DFT results

Calculations on a C atom (in C8H13Pt; bonded to H, 2 C and Pt; one of 2 alike) of the adsorbed product of the step Pt(MeCp)Me3 → Pt(MeCp)Me2* + Me* on bare Ir(111) (coverage 0.98 per nm²) with PBEsol ΔSCF on r2SCAN+rVV10 geometries (remark: its lab check passed, but had no case like this; the product may have lower forms) yield a core-level C 1s binding energy (from the Fermi level, calibrated to one measured line) of 284.16 eV.
With RPBE ΔSCF on r2SCAN+rVV10 geometries, we obtain for a C atom (in CH3; bonded to 3 H, and to Ru of the surface) of reacted HfCp2Me2 (split into C11H13Hf (on O) and CH3 (on Ru)) on Ru(0001)-p(2×2)-O (θ = 1/4, hcp sites) (coverage 0.99 per nm²) (remark: its lab check passed, but had no case like this; other products may be lower) a core-level C 1s binding energy (from the Fermi level, calibrated to one measured line) of 282.68 eV.
Calculations on a C atom (in C2H5S; bonded to 3 H and C) of reacted EtSH (split into C2H5S (on Si) and H (on O)) on dried amorphous SiO2, with strained, exposed Si and 1.4 free OH per nm² (coverage 0.69 per nm²) with r2SCAN ΔSCF on r2SCAN+rVV10 geometries (remark: its lab check passed, but had no case like this; one small patch, and a learned potential made the glass; the surface is metastable, as it has a lower form; other products may be lower) yield a core-level C 1s binding energy (from the vacuum level of the adsorbate-free surface, calibrated to one measured line) of 289.99 eV.
Calculations on a C atom (bonded to H and 2 C; one of 3 alike) of intact adsorbed pyridine on bare monoclinic HfO2(001) (coverage 0.95 per nm²) with PBEsol ΔSCF on r2SCAN+rVV10 geometries (remark: its lab check passed, but had no case like this; the surface is metastable, as it has a lower form; a bond of the surface opens) yield a core-level C 1s binding energy (from the vacuum level of the adsorbate-free surface, calibrated to one measured line) of 291.18 eV.
Calculations on a C atom (bonded to 2 H, C and S) of intact adsorbed HexSH on Mo(110) (clean surface) (coverage 0.89 per nm²) with RPBE ΔSCF on r2SCAN+rVV10 geometries (remark: its lab check passed, but had no case like this; at best metastable, as a reacted form is lower) yield a core-level C 1s binding energy (from the Fermi level, calibrated to one measured line) of 285.14 eV.
Calculations on a C atom (bonded to N and 3 C; one of 2 alike) of intact adsorbed SiH2(NHtBu)2 on bare α-Al2O3(0001) (coverage 0.73 per nm²) with PBEsol ΔSCF on r2SCAN+rVV10 geometries (remark: its lab check passed, but had no case like this; partly dissociated, with a bond stretched by over 18%; a bond of the surface opens) yield a core-level C 1s binding energy (from the vacuum level of the adsorbate-free surface, calibrated to one measured line) of 291.21 eV.
Calculations on a C atom (bonded to O and Co; one of 3 alike) of intact adsorbed dicobalt hexacarbonyl tert-butylacetylene on bare RuAl(110) (coverage 1.00 per nm²) with PBEsol ΔSCF on r2SCAN+rVV10 geometries (remark: its lab check passed, but had no case like this; at best metastable, as a reacted form is lower) yield a core-level C 1s binding energy (from the Fermi level, calibrated to one measured line) of 286.39 eV.
Calculations on a C atom (in C3H7O; bonded to 3 H and C; one of 2 alike) of reacted acetone (turned into C3H7O (with H from the slab, on Si)) on silicon (100) surface (2×1) whose dimers each carry one hydrogen atom and one OH group, with all the groups on the same side of the row (coverage 0.85 per nm²) with HSE06 ΔSCF on r2SCAN+rVV10 geometries (remark: other products may be lower) yield a core-level C 1s binding energy (from the vacuum level of the adsorbate-free surface, calibrated to one measured line) of 289.09 eV.